Task: estimate the mTASK result for the Ir_{Al} defect in chalcopyrite copper aluminum selenide (1 out of 10).
Answer: net spin moment of the cell 2 μB and largest spin moment on one atom 1.355 μB

Task: estimate the r²SCAN result for the V_{Cl}^0 defect in cubic caesium silver iron chloride (Cs2AgFeCl6) (Fm-3m) (cell size N_atoms = 40) (remark: not the ground state).
Answer: net spin moment of the cell 19 μB

Q: What does r²SCAN+rVV10 give for the V_{Sb}^0 defect in rhombohedral GeInSbTe4 (R3m) (cell size N_atoms = 28) (remark: doubtful)?
A: The net spin moment of the cell is 0.001 μB and the largest spin moment on one atom is 0.000 μB.

Task: estimate the r²SCAN+rVV10 result for the V_{O}^0 defect (site 1 of 5) in monoclinic Ba2HO6Os (Cm) (cell size N_atoms = 30) (remark: not the ground state).
Answer: net spin moment of the cell 3 μB and largest spin moment on one atom 0.434 μB

Task: estimate the SCAN result for the P_{S} defect in orthorhombic potassium sulfhydrate (KHS) (Cmcm) (1 out of 8).
Answer: net spin moment of the cell 1 μB and largest spin moment on one atom 0.359 μB

Q: What does PBEsol give for the Pb_{Ga} defect in D03 Fe3Ga (1 out of 8) (remark: doubtful)?
A: The net spin moment of the cell is 47.05 μB.

Task: estimate the HSE06 result for the Al_{Ge} defect in wurtzite-derived manganese germanium nitride (1 out of 8) (remark: doubtful).
Answer: net spin moment of the cell 0.000 μB and largest spin moment on one atom 4.371 μB

Q: What does vdW-DF-cx give for Cd substituting for Li (3-fold site) in Li2O (Pnma) (1 in 32)?
A: The net spin moment of the cell is 0.999 μB and the largest spin moment on one atom is 0.247 μB.

Task: estimate the PBEsol+SOC result for Pt substituting for Mn in MgMn2O4 (Fddd) (1 in 8) (remark: doubtful: the moment doesn't fit the electron count, so bands are partly filled on this k-mesh).
Answer: net spin moment of the cell 3.148 μB, largest spin moment on one atom 3.508 μB and largest orbital moment on one atom, in size 0.246 μB

Q: What does PBEsol give for the V_{Cd}^0 defect (site 3 of 3) in rhombohedral Cd5S6Zn (R3) (cell size N_atoms = 24) (remark: doubtful: the moment doesn't fit the electron count, so bands are partly filled on this k-mesh)?
A: The net spin moment of the cell is 0.504 μB and the largest spin moment on one atom is 0.068 μB.

Task: estimate the PBEsol result for the N_{O} defect (3-fold site) in trigonal CaCl2H12O6 (P321) (1 out of 12).
Answer: net spin moment of the cell 1 μB

Task: estimate the HSE06 result for vanadium replacing Nb in tetragonal Cs2F5NaNbO (I4mm) (1 out of 4) (remark: doubtful: the run may have ended in a false, metastable or unconverged electronic or spin state).
Answer: net spin moment of the cell 2 μB

Task: estimate the r²SCAN result for In substituting for Zn (site 5 of 7) in CdZn7Te8 (P3m1) (1 in 21) (remark: doubtful).
Answer: net spin moment of the cell 0.250 μB and largest spin moment on one atom 0.065 μB

Task: estimate the PBEsol+D3 result for the Ag_{Si} defect in akimotoite (magnesium metasilicate) (R-3) (1 out of 8).
Answer: net spin moment of the cell 1 μB and largest spin moment on one atom 0.331 μB

Task: estimate the r²SCAN result for a neutral N vacancy (next to 3 Ga and 1 In) in InGa6AlN8 (F-43m) (32-atom cell) (remark: doubtful: the moment doesn't fit the electron count, so bands are partly filled on this k-mesh).
Answer: net spin moment of the cell 0.888 μB and largest spin moment on one atom 0.111 μB

Task: estimate the RS-DDH result for the V_{As}^0 defect (site 3 of 6) in trigonal Al2As3In (P3m1) (cell size N_atoms = 36) (remark: doubtful).
Answer: net spin moment of the cell 1 μB

Q: What does r²SCAN give for the Mn_{Ti} defect in tetragonal In2TiZn (P4/mmm) (doped with 12.5% manganese) (remark: doubtful)?
A: The net spin moment of the cell is 4.373 μB.

Q: What does HSE06 give for the Cd_{B} defect in zinc-blende boron monophosphide (1 out of 27) (remark: doubtful)?
A: The net spin moment of the cell is 0.250 μB and the largest spin moment on one atom is 0.024 μB.

Q: What does PBEsol give for O substituting for F in RuAgF6 (P-31c) (2.78% O)?
A: The net spin moment of the cell is 17 μB and the largest spin moment on one atom is 1.676 μB.

Task: estimate the r²SCAN+D3(BJ)-ATM result for the V_{Li}^0 defect in monoclinic Bi2LiO6Ru (P21/c) (cell size N_atoms = 40) (remark: not the ground state).
Answer: net spin moment of the cell 11 μB and largest spin moment on one atom 1.620 μB

Task: estimate the PBEsol+SOC result for the V_{H}^0 defect (site 2 of 2) in monoclinic H3LiO2 (C2/m) (cell size N_atoms = 48).
Answer: net spin moment of the cell 1 μB, largest spin moment on one atom 0.502 μB and largest orbital moment on one atom, in size 0.002 μB

Q: What does OFR2 give for the Zn_{In} defect in monoclinic indium orthotantalate (doped with 25% zinc)?
A: The net spin moment of the cell is 1 μB and the largest spin moment on one atom is 0.104 μB.

Q: What does optB86b-vdW give for the Bi_{Si} defect in monoclinic CZSiS (Cu2ZnSiS4) (Pc) (1 out of 4) (remark: doubtful: the moment doesn't fit the electron count, so bands are partly filled on this k-mesh)?
A: The net spin moment of the cell is 0.801 μB and the largest spin moment on one atom is 0.079 μB.

Task: estimate the r²SCAN+D3(BJ) result for the Si_{Ga} defect in rhombohedral GaIn3Se3Te (R3m) (1 out of 4) (remark: doubtful: the moment doesn't fit the electron count, so bands are partly filled on this k-mesh).
Answer: net spin moment of the cell 0.778 μB and largest spin moment on one atom 0.100 μB